initially bare MgO(100), then modified (O replaced by 2 F: 2.8 per nm²), recoil ejection of MgF from the surface, kick along the outward normal to the group MgF as a whole with ligands that it shared with its neighbours, which has 3 Mg-F and 1 F-Mg bonds to the surface and whose Mg is outermost, 1.41 nm² cell at 0 K, one trajectory after a recoil of 15.66 eV; r²SCAN molecular dynamics; attractive force drawing MgF back to the surface after 6.51 fs: 2.80 eV/Å; attractive force drawing MgF back to the surface after 13.23 fs: 4.05 eV/Å; attractive force drawing MgF back to the surface after 20.01 fs: 4.18 eV/Å; attractive force drawing MgF back to the surface after 26.69 fs: 3.77 eV/Å; attractive force drawing MgF back to the surface after 35.38 fs: 3.34 eV/Å; attractive force drawing MgF back to the surface after 44.93 fs: 2.97 eV/Å